Mg3SbN (Pm-3m)
functional: r²SCAN+rVV10
net magnetization: 0.0 μB/atom

Zn2MgS3 (Cmc21)
functional: r²SCANh
net magnetization: 0.0 μB/atom

GaMnB (Cmmm)
functional: DFT-r2SCAN
net magnetization: 0.0 μB/atom

NbZr26Hf27N54 (P-1)
functional: DFT-r2SCAN
net magnetization: 0.0 μB/atom

Ba7RhTa16O48 (P-31m)
functional: r²SCANh
remark: the magnetic order is undecided
net magnetization: 0.0 μB/atom

Au2GaBS4 (I-4)
functional: DFT-HSE06
net magnetization: 0.0 μB/atom

chalcopyrite In0.5Al0.5As
functional: DFT-r2SCAN
net magnetization: 0.0 μB/atom

beta-Ti4Bi2O11
functional: r²SCAN+rVV10
net magnetization: 0.0 μB/atom

CdPt6Sc5 (Immm)
functional: DFT-r2SCAN
net magnetization: 0.0 μB/atom

Zn3Li3Ge6O16 (P21)
functional: DFT-r2SCAN
net magnetization: 0.0 μB/atom

Hf3N (Cmmm)
functional: DFT-r2SCAN
net magnetization: 0.0 μB/atom

Al2Co3B2 (Cmmm)
functional: DFT-PBEsol
net magnetization: 0.0 μB/atom

Sn3Fe (Cmce)
functional: DFT-r2SCAN
net magnetization: 0.6 μB/atom

Ga3Rh2Sr (Cmcm)
functional: DFT-r2SCAN
net magnetization: 0.0 μB/atom

LaCoO3 (C2/c)
functional: DFT-HSE06
net magnetization: 0.4 μB/atom
measured: LaCoO3 (phase not stated): saturation moment per atom = 0.14 μB (epitaxial film under tensile strain)

magnetoplumbite-type Ga12SrO19
functional: DFT-r2SCAN
net magnetization: 0.0 μB/atom

PrOs2 (P63/mmc)
functional: DFT-r2SCAN
remark: 4f moments left out
net magnetization: 0.0 μB/atom
measured: saturation moment per atom = 0.333 μB (0 K)

YPd (Pm-3m)
functional: DFT-r2SCAN
net magnetization: 0.0 μB/atom

Ti2MnMgO6 (R3)
functional: r²SCAN+U+rVV10
net magnetization: 0.0 μB/atom

Co5Sc2B4 (Pbam)
functional: DFT-r2SCAN
net magnetization: 0.4 μB/atom

ordered Bi2Te1.5Se1.5 (Cm)
functional: optB86b-vdW
net magnetization: 0.0 μB/atom

ZnIrSr2H (R3m)
functional: rev-vdW-DF2
net magnetization: 0.0 μB/atom

VBa3O5 (I4/mcm)
functional: r²SCAN+U+rVV10
remark: the magnetic order is undecided
net magnetization: 0.0 μB/atom

Ga4La3 (Immm)
functional: DFT-r2SCAN
net magnetization: 0.0 μB/atom

Na32Mn7O28(CO4) (P1)
functional: r²SCAN+U
remark: the magnetic order is undecided
net magnetization: 0.3 μB/atom

CuPdSc2 (P4/mmm)
functional: DFT-r2SCAN
net magnetization: 0.0 μB/atom

Pd6Th3As5 (Pmmn)
functional: DFT-r2SCAN
net magnetization: 0.0 μB/atom

ThK4O4 (C2/m)
functional: r²SCAN+rVV10
net magnetization: 0.0 μB/atom

Sn4Cu4Y3 (Immm)
functional: r²SCAN+rVV10
net magnetization: 0.0 μB/atom

Tl7S5 (C2/m)
functional: DFT-r2SCAN
net magnetization: 0.0 μB/atom

AlMg2AgS4 (Pmn21)
functional: DFT-r2SCAN
net magnetization: 0.0 μB/atom

Bi4Zn2Sr3 (C2/m)
functional: r²SCAN+rVV10
net magnetization: 0.0 μB/atom